Q: What does HSE06 give for B5P3NSb (R3m, No. 160)?
A: The DOS near EF (about ±0.2 eV) is 0.028 states/eV per atom.

Q: What does HSE06 give for Ti2InAl (P4/mmm, No. 123)?
A: The DOS near EF (about ±0.2 eV) is 0.552 states/eV per atom and the mean magnitude of the group velocity on the Fermi surface is 4.193 10⁵ m/s.